Calculated properties

When neutral V_Co in Co₂FeNi₄Pt (Pmmm) (32-atom cell) is calculated with GGA-PBEsol, the electronic density of states near the Fermi level (within about 0.4 eV) is 1.116 states/eV per atom, the spin polarization around the Fermi energy is -51.56 %, the total spin moment m_s of the cell is 34.88 Bohr magnetons and the largest local magnetic moment (spin contribution) is 2.824 Bohr magnetons.

When C₃HfNbTa (P4mm) is calculated with r2SCAN+D3(BJ)+SOC, the electronic density of states near the Fermi level (within about 0.4 eV) is 0.288 states/eV per atom.

When neutral V_Cu (5-fold site) in Cu₂O₅Ru (C2/m) (32-atom cell) is calculated with r2SCAN meta-GGA, the electronic density of states near the Fermi level (within about 0.4 eV) is 0.544 states/eV per atom.

We ran optB88-vdW on neutral Rh_Ge (site 1 of 2) in BaCaGe₂Rh₂ (P4mm) (24-atom cell) and found that its electronic density of states near the Fermi level (within about 0.4 eV) is 0.561 states/eV per atom.

When CuGe₄Ir₃Sr₂ (C222) is calculated with vdW-DF-cx, the electronic density of states near the Fermi level (within about 0.4 eV) is 0.575 states/eV per atom.

We ran r2SCAN meta-GGA on a neutral H interstitial in ScAl2 (Cmmm) (72-atom cell) and found that its electronic density of states near the Fermi level (within about 0.4 eV) is 0.360 states/eV per atom.

When a neutral P vacancy in Hf3P (Cmcm) (24-atom cell) is calculated with r2SCAN+SOC, the electronic density of states near the Fermi level (within about 0.4 eV) is 0.657 states/eV per atom.

When neutral V_Nb (site 5 of 5) in Nb₁₄SnZn (P4/mmm) (32-atom cell) is calculated with r2SCAN meta-GGA, the electronic density of states near the Fermi level (within about 0.4 eV) is 1.000 states/eV per atom.

When RuTa₄ (C2/m) is calculated with r2SCAN meta-GGA, the electronic density of states near the Fermi level (within about 0.4 eV) is 0.633 states/eV per atom.

When Mn substituting for Mg in MgNiN (P42/mmc) (1 in 8) is calculated with DFT-LDA, the electronic density of states near the Fermi level (within about 0.4 eV) is 0.598 states/eV per atom, the spin polarization around the Fermi energy is 4.31 %, the total spin moment m_s of the cell is 0.372 Bohr magnetons and the largest local magnetic moment (spin contribution) is 2.144 Bohr magnetons.

When TaPt14Cu (P4/mmm) is calculated with MN15-L, the electronic density of states near the Fermi level (within about 0.4 eV) is 0.955 states/eV per atom.

When neutral V_Ta in PdTa (P4/mmm) (32-atom cell) is calculated with HSE06 hybrid DFT, the electronic density of states near the Fermi level (within about 0.4 eV) is 0.635 states/eV per atom.

When Bi_Rh in F₆MgRh (R3̄) (1 in 4) is calculated with GGA-PBEsol (remark: doubtful: the moment doesn't fit the electron count, so bands are partly filled on this k-mesh), the electronic density of states near the Fermi level (within about 0.4 eV) is 0.532 states/eV per atom, the spin polarization around the Fermi energy is -54.41 %, the total spin moment m_s of the cell is 3.885 Bohr magnetons and the largest local magnetic moment (spin contribution) is 0.625 Bohr magnetons.

When a 2D slab of Mn₃RhTe₈ is calculated with HSE06 hybrid DFT, the electronic density of states near the Fermi level (within about 0.4 eV) is 0.262 states/eV per atom, the spin polarization around the Fermi energy is 47.64 % and the largest local magnetic moment (spin contribution) is 3.710 Bohr magnetons.

When AgNi5Se8 (I-4m2) is calculated with r2SCAN+rVV10, the electronic density of states near the Fermi level (within about 0.4 eV) is 0.613 states/eV per atom.

When AgAuZr₆ (I4/mmm) is calculated with GGA-PBEsol, the electronic density of states near the Fermi level (within about 0.4 eV) is 0.834 states/eV per atom.

When BaCu₂Si (R3̄m) is calculated with r2SCAN+SOC, the electronic density of states near the Fermi level (within about 0.4 eV) is 0.406 states/eV per atom.

We ran r2SCAN+SOC on a neutral La vacancy in LaAuGa2 (R-3m) (32-atom cell) and found that its electronic density of states near the Fermi level (within about 0.4 eV) is 0.465 states/eV per atom.

We ran HSE06 hybrid DFT on CuMg₃Y₂ (R3̄m) and found that its electronic density of states near the Fermi level (within about 0.4 eV) is 0.664 states/eV per atom.

When AlFeGa₄ (I4/mcm) is calculated with AM05, the electronic density of states near the Fermi level (within about 0.4 eV) is 0.617 states/eV per atom, the spin polarization around the Fermi energy is -9.36 % and the largest local magnetic moment (spin contribution) is 0.289 Bohr magnetons.

When Cu_Ag in AgPd₂Se₄ (I4₁/amd) (1 in 4) is calculated with r2SCAN meta-GGA, the electronic density of states near the Fermi level (within about 0.4 eV) is 0.480 states/eV per atom.

We ran HSE06 hybrid DFT on Hf6C5O (C2/m) and found that its electronic density of states near the Fermi level (within about 0.4 eV) is 0.159 states/eV per atom.

When Ca_La (site 2 of 2) in La₆PSb₅ (C2/m) (1 in 18) is calculated with HSE06 hybrid DFT (remark: doubtful), the electronic density of states near the Fermi level (within about 0.4 eV) is 0.201 states/eV per atom.

When neutral V_Pt in Pt₂Rh (I4/mmm) (27-atom cell) is calculated with TM, the electronic density of states near the Fermi level (within about 0.4 eV) is 1.527 states/eV per atom.

We ran r2SCAN+SOC on I_Se (site 2 of 2) in GaS₃Se₄Y₈ (R3̄m) (1 in 8) and found that its electronic density of states near the Fermi level (within about 0.4 eV) is 0.351 states/eV per atom.

We ran r2SCAN+D3(BJ) on neutral V_Te (next to 3 Ta) in S₂TaTe₂Zr (P3m1) (24-atom cell) and found that its electronic density of states near the Fermi level (within about 0.4 eV) is 0.354 states/eV per atom.

We ran HSE06 hybrid DFT on Ca₂Ga₆Zn (C2/m) and found that its electronic density of states near the Fermi level (within about 0.4 eV) is 0.277 states/eV per atom.

We ran optB88-vdW on Al_Ge in BaGePtSr (R3m) (1 in 7) and found that its electronic density of states near the Fermi level (within about 0.4 eV) is 0.796 states/eV per atom.

We ran GAM on Ta_Ti in AgNi₂Ti₂ (P4/mbm) (1 in 12) and found that its electronic density of states near the Fermi level (within about 0.4 eV) is 1.048 states/eV per atom.

When neutral Mg_Ni in B₂Mg₂NiRh₅ (P4/mbm) (40-atom cell) is calculated with TASK, the electronic density of states near the Fermi level (within about 0.4 eV) is 0.458 states/eV per atom, the spin polarization around the Fermi energy is -29.30 %, the total spin moment m_s of the cell is 4.114 Bohr magnetons and the largest local magnetic moment (spin contribution) is 0.996 Bohr magnetons.

We ran GGA-PBEsol on CoFe₂Ni₂Pt₃ (Pmmm) and found that its electronic density of states near the Fermi level (within about 0.4 eV) is 0.810 states/eV per atom, its spin polarization around the Fermi energy is -38.12 % and its largest local magnetic moment (spin contribution) is 3.031 Bohr magnetons.

We ran GGA-PBEsol on Ca_Mg in La₄MgZn (P4/mmm) (1 in 4) and found that its electronic density of states near the Fermi level (within about 0.4 eV) is 1.264 states/eV per atom.